SnGe4Te5 in Cm, (010) face, 8.4 Å thick film
functional: DFT-PBEsol
average nearest-neighbor distance ⟨dNN⟩: 2.797 Å
separation of the film's two opposite outermost atomic planes: 6.671 Å
smallest interatomic separation: 2.771 Å

intermetallic PtPb4 in P4/nbm, (100) face, 6.7 Å thick film
functional: DFT-PBEsol
average nearest-neighbor distance ⟨dNN⟩: 2.850 Å
separation of the film's two opposite outermost atomic planes: 4.283 Å
smallest interatomic separation: 2.801 Å

hafnium oxide (HfO2), (100) surface slab, thickness ≈ 9 Å, Sn substituted for the outermost Hf
functional: DFT (LDA)
average nearest-neighbor distance ⟨dNN⟩: 2.068 Å
thickness t measured between outermost atomic centres: 7.252 Å
nearest-neighbour separation between a substitutional atom and the host film: 2.022 Å

HgTeWO6 in P-421m, (100) face, 5.3 Å thick film
functional: DFT-PBE
average nearest-neighbor distance ⟨dNN⟩: 1.852 Å
separation of the film's two opposite outermost atomic planes: 5.816 Å
smallest interatomic separation: 1.741 Å

Ge2C3 in R3m, nanosheet, 2 ML
functional: rev-vdW-DF2
average nearest-neighbor distance ⟨dNN⟩: 1.807 Å
thickness t measured between outermost atomic centres: 27.58 Å
avg. interlayer spacing: 15.44 Å

corundum-type In2O3 in R-3c, (0001) surface, 4.9 Å film
functional: DFT-PBE
average nearest-neighbor distance ⟨dNN⟩: 2.052 Å
separation of the film's two opposite outermost atomic planes: 3.185 Å
smallest interatomic separation: 2.018 Å

Ga3PAsSb in P3m1, (11-20) face, 6.0 Å thick film
functional: DFT (LDA)
average nearest-neighbor distance ⟨dNN⟩: 2.410 Å
separation of the film's two opposite outermost atomic planes: 4.902 Å
smallest interatomic separation: 2.306 Å

orthorhombic Cu2GeSe3 in Imm2, (010) face, 17.8 Å thick film
functional: DFT-PBE
average nearest-neighbor distance ⟨dNN⟩: 2.389 Å
separation of the film's two opposite outermost atomic planes: 16.00 Å
smallest interatomic separation: 2.351 Å

HfZrCN in P3m1, (11-20) surface, 4.8 Å film
functional: DFT-PBEsol
average nearest-neighbor distance ⟨dNN⟩: 2.119 Å
separation of the film's two opposite outermost atomic planes: 3.134 Å
smallest interatomic separation: 2.053 Å

intermetallic Ag2Cu, (0001) surface slab, parent-cubic {111} orientation, thickness of about 13 Å, with replacement of the outermost silver by magnesium
functional: DFT-PBEsol
average nearest-neighbor distance ⟨dNN⟩: 2.692 Å
thickness t measured between outermost atomic centres: 11.03 Å
nearest-neighbour separation between a substitutional atom and the host film: 2.718 Å

magnesium zinc oxide (MgZnO2) in P3m1, (11-20) face, 4.9 Å thick film
functional: DFT-PBE
average nearest-neighbor distance ⟨dNN⟩: 1.922 Å
separation of the film's two opposite outermost atomic planes: 3.332 Å
smallest interatomic separation: 1.885 Å

titanium niobium oxide (TiNbO4) in Cmmm, (100) face, 6.6 Å thick film
functional: DFT-PBEsol
average nearest-neighbor distance ⟨dNN⟩: 1.896 Å
separation of the film's two opposite outermost atomic planes: 6.222 Å
smallest interatomic separation: 1.808 Å

indium gallium telluride (In3GaTe4) in I-42m, (100) face, 4.1 Å thick film
functional: DFT-PBEsol
average nearest-neighbor distance ⟨dNN⟩: 2.871 Å
separation of the film's two opposite outermost atomic planes: 2.949 Å
smallest interatomic separation: 2.663 Å

tantalum niobium germanide (Ta2NbGe6) in C222, (001) face, 6.7 Å thick film
functional: DFT-PBEsol
average nearest-neighbor distance ⟨dNN⟩: 2.644 Å
separation of the film's two opposite outermost atomic planes: 4.804 Å
smallest interatomic separation: 2.572 Å

orthorhombic NiGe, (001) face, 5.7 Å thick film
functional: DFT-PBEsol
average nearest-neighbor distance ⟨dNN⟩: 2.317 Å
separation of the film's two opposite outermost atomic planes: 4.458 Å
smallest interatomic separation: 2.303 Å

InBP2 in R3m, (11-20) surface, 7.3 Å film
functional: DFT-r2SCAN
average nearest-neighbor distance ⟨dNN⟩: 2.087 Å
separation of the film's two opposite outermost atomic planes: 6.544 Å
smallest interatomic separation: 1.920 Å

Cd5HgSe3Te3 in Cm, (010) surface, 6.7 Å film
functional: DFT-PBEsol
average nearest-neighbor distance ⟨dNN⟩: 2.638 Å
separation of the film's two opposite outermost atomic planes: 4.984 Å
smallest interatomic separation: 2.576 Å

ruthenium nickel silicide (RuNiSi4) in P4/mmm, (101) face, 6.4 Å thick film
functional: DFT-PBEsol
average nearest-neighbor distance ⟨dNN⟩: 2.308 Å
separation of the film's two opposite outermost atomic planes: 4.479 Å
smallest interatomic separation: 2.252 Å

GaAlNP in P3m1, (11-20) face, 3.5 Å thick film
functional: DFT-PBE
average nearest-neighbor distance ⟨dNN⟩: 1.932 Å
separation of the film's two opposite outermost atomic planes: 2.782 Å
smallest interatomic separation: 1.781 Å

HfZrO4 in I-4m2, (100) surface, 8.0 Å film
functional: DFT-PBEsol
average nearest-neighbor distance ⟨dNN⟩: 1.990 Å
separation of the film's two opposite outermost atomic planes: 6.264 Å
smallest interatomic separation: 1.929 Å

lithium vanadium aluminum oxide (Li2VAlO4) in Pmmn, (100) face, 4.0 Å thick film
functional: DFT-PBEsol
average nearest-neighbor distance ⟨dNN⟩: 1.854 Å
separation of the film's two opposite outermost atomic planes: 2.345 Å
smallest interatomic separation: 1.794 Å

HfPtSSe3 in Cm, nanosheet, 4 ML
functional: PBE+D3(BJ)
average nearest-neighbor distance ⟨dNN⟩: 2.515 Å
thickness t measured between outermost atomic centres: 21.02 Å
avg. interlayer spacing: 5.907 Å

Sn, (100) surface slab, thickness ≈ 9 Å, Si substituted for the outermost Sn
functional: DFT-PBEsol
average nearest-neighbor distance ⟨dNN⟩: 2.809 Å
thickness t measured between outermost atomic centres: 4.646 Å
nearest-neighbour separation between a substitutional atom and the host film: 2.809 Å

O3-NaTiO2, (11-20) face, 7.5 Å thick film
functional: DFT-PBE
average nearest-neighbor distance ⟨dNN⟩: 2.056 Å
separation of the film's two opposite outermost atomic planes: 6.544 Å
smallest interatomic separation: 1.906 Å